Calculated properties

1. Ag5Cu4 (R3, No. 146), substitutional Cd on the Ag site (site 1 of 3), sublattice concentration 1/20: DFT (r2SCAN) cell parameter a 4.827 Å, c lattice constant 19.97 Å, ⟨d⟩ from the doped site to its 12 NNs 2.801 Å, per-atom volume change ΔV/V0 0.490 %
2. Sc4TiAl3 (P4/mmm, No. 123), substitutional Hf on the Sc site, sublattice concentration 1/16: DFT (r2SCAN) cell parameter a 4.802 Å, c lattice constant 6.856 Å, ⟨d⟩ from the doped site to its 8 NNs 2.932 Å, per-atom volume change ΔV/V0 -0.426 %
3. MgNbPd6 (P4/mmm, No. 123): DFT (r2SCAN) cell parameter a 3.944 Å, c lattice constant 7.828 Å
4. FeCo5Ga2 (I4/mmm), Ge substituting for Ga, 1 in 8: DFT (r2SCAN) cell parameter a 4.045 Å, c lattice constant 11.31 Å, ⟨d⟩ from the doped site to its 8 NNs 2.486 Å, per-atom volume change ΔV/V0 -0.163 %
5. SrRh2SiGe (I4mm, No. 107), substitutional Pb on the Ge site, sublattice concentration 1/5: DFT (r2SCAN) cell parameter a 4.173 Å, c lattice constant 10.95 Å, ⟨d⟩ from the doped site to its 4 NNs 2.682 Å, per-atom volume change ΔV/V0 3.012 %
6. YPdAl5 (P4/mmm, No. 123): DFT (r2SCAN) cell parameter a 4.305 Å, c lattice constant 6.876 Å
7. In3Te4 (R-3m), Zr substituting for In (site 2 of 2), 1 in 12: r2SCAN+rVV10 cell parameter a 4.274 Å, c lattice constant 41.27 Å, ⟨d⟩ from the doped site to its 6 NNs 2.951 Å, per-atom volume change ΔV/V0 0.235 %
8. Sn2Si9C (P3m1, No. 156), substitutional Ga on the Si site (site 6 of 9), sublattice concentration 1/27: DFT (r2SCAN) cell parameter a 3.841 Å, c lattice constant 19.30 Å, ⟨d⟩ from the doped site to its 4 NNs 2.380 Å, per-atom volume change ΔV/V0 0.293 %
9. tetragonal strontium hafnate (I4/mcm, No. 140), substitutional Cu on the Hf site, sublattice concentration 1/6: DFT (r2SCAN) cell parameter a 5.699 Å, c lattice constant 8.155 Å, ⟨d⟩ from the doped site to its 6 NNs 1.959 Å, per-atom volume change ΔV/V0 -3.175 %
10. Hf2WPt (Cmmm, No. 65): DFT (r2SCAN) cell parameter a 4.715 Å, cell length b 4.717 Å, c lattice constant 6.511 Å, crystallographic density Dx 16.88 g/cm³, mean distance to the closest neighbouring atom 2.857 Å, W–neighbour distance averaged over the 8 closest atoms 2.849 Å
11. Cd5ZnS5Te (P3m1): DFT (r2SCAN) cell parameter a 4.173 Å, c lattice constant 20.59 Å
12. ordered Sr0.5Ca0.5Bi3 (P4/mmm, No. 123), substitutional Cd on the Bi site (next to 8 Bi and 4 Sr), sublattice concentration 1/24: DFT (r2SCAN) cell parameter a 4.974 Å, c lattice constant 10.13 Å, ⟨d⟩ from the doped site to its 12 NNs 3.527 Å, per-atom volume change ΔV/V0 -0.573 %
13. K5AuO2Te (P4/mmm, No. 123): DFT (r2SCAN) cell parameter a 5.381 Å, c lattice constant 9.231 Å
14. SrHgPb (Cmc21, No. 36), substitutional La on the Sr site, sublattice concentration 1/8: DFT (r2SCAN) cell parameter a 5.056 Å, cell length b 8.750 Å, c lattice constant 8.271 Å, ⟨d⟩ from the doped site to its 14 NNs 3.657 Å, per-atom volume change ΔV/V0 -0.118 %
15. TiWO5 (Pmm2, No. 25), substitutional Ga on the Ti site, dopant: Ga, 12.5%: DFT (r2SCAN) cell parameter a 3.798 Å, cell length b 12.66 Å, c lattice constant 3.807 Å, ⟨d⟩ from the doped site to its 2 NNs 1.841 Å, per-atom volume change ΔV/V0 -0.234 %
16. half-Heusler ZrRuSb, substitutional Pb on the Sb site, dopant: Pb, 25%: DFT (r2SCAN) cell parameter a 6.343 Å, ⟨d⟩ from the doped site to its 4 NNs 2.792 Å, per-atom volume change ΔV/V0 1.351 %
17. Mg2LaPd (Cmcm, No. 63), substitutional Al on the Mg site, sublattice concentration 1/12: DFT (r2SCAN) cell parameter a 4.368 Å, cell length b 10.44 Å, c lattice constant 8.242 Å, ⟨d⟩ from the doped site to its 12 NNs 3.165 Å, per-atom volume change ΔV/V0 -1.194 %
18. Mg3RhCu2In3 (P-62m, No. 189): DFT (r2SCAN) cell parameter a 7.638 Å, c lattice constant 3.197 Å, crystallographic density Dx 6.655 g/cm³, mean distance to the closest neighbouring atom 2.751 Å, minimum nearest-neighbour distance 2.633 Å
19. HfSe5 (Cmcm): r2SCAN+D3(BJ) cell parameter a 3.675 Å, cell length b 13.71 Å, c lattice constant 12.31 Å
20. KVCl6 (F-43m, No. 216): DFT (r2SCAN) cell parameter a 9.696 Å
21. SrTlSCl (R3m, No. 160): r2SCAN+rVV10 cell parameter a 4.251 Å, c lattice constant 23.21 Å
22. Ti5Rh3 (P4/mmm): DFT (r2SCAN) cell parameter a 3.071 Å, c lattice constant 12.82 Å
23. Ir4Ni (R-3m, No. 166): DFT (r2SCAN) cell parameter a 2.699 Å, c lattice constant 32.28 Å
24. TiPdSi (Pnma, No. 62), substitutional Mo on the Ti site, dopant: Mo, 25%: DFT (r2SCAN) cell parameter a 6.319 Å, cell length b 3.756 Å, c lattice constant 7.363 Å, ⟨d⟩ from the doped site to its 15 NNs 2.930 Å, per-atom volume change ΔV/V0 -0.891 %
25. Zr2Ni3CuGa2 (P3m1, No. 156): DFT (r2SCAN) cell parameter a 4.095 Å, c lattice constant 8.031 Å, crystallographic density Dx 7.996 g/cm³, mean distance to the closest neighbouring atom 2.502 Å, minimum nearest-neighbour distance 2.418 Å
26. In5S7 (C2/m): DFT (r2SCAN) cell parameter a 12.73 Å, cell length b 3.790 Å, c lattice constant 11.47 Å, crystallographic density Dx 4.838 g/cm³, mean distance to the closest neighbouring atom 2.590 Å, interaxial angle β in the conventional cell 97.68 deg
27. Mg5Ag6Al (C2/m, No. 12): DFT (r2SCAN) cell parameter a 8.009 Å, cell length b 13.94 Å, c lattice constant 4.645 Å
28. Cs2AuCdO (P-1): DFT (r2SCAN) cell parameter a 4.890 Å, cell length b 7.473 Å, c lattice constant 8.960 Å
29. SrZnO2 (strontium zinc oxide) (R-3m, No. 166), substitutional S on the O site, sublattice concentration 1/14: DFT (r2SCAN) cell parameter a 3.856 Å, c lattice constant 18.22 Å, average distance from the dopant site to its nearest neighbor 2.043 Å, per-atom volume change ΔV/V0 3.478 %
30. TiMoAlN (P-3m1, No. 164), substitutional C on the N site (next to 6 Mo), sublattice concentration 1/8: DFT (r2SCAN) cell parameter a 2.938 Å, c lattice constant 13.82 Å, ⟨d⟩ from the doped site to its 6 NNs 2.122 Å, per-atom volume change ΔV/V0 0.600 %
31. Cr3Si-type Ti3Pt, substitutional Ta on the Ti site, sublattice concentration 1/24: DFT (r2SCAN) cell parameter a 5.028 Å, ⟨d⟩ from the doped site to its 14 NNs 2.930 Å, per-atom volume change ΔV/V0 0.326 %
32. WMo2Al (P42/mmc, No. 131): DFT (r2SCAN) cell parameter a 4.933 Å, c lattice constant 4.998 Å, crystallographic density Dx 11.00 g/cm³, mean distance to the closest neighbouring atom 2.546 Å, Al–neighbour distance averaged over the 12 closest atoms 2.770 Å